Task: estimate the r2SCAN+rVV10 result for Se on Te's site in ZnTe (F-43m).
Answer: Bader charge of the Se atom in charge state 0 -0.83 e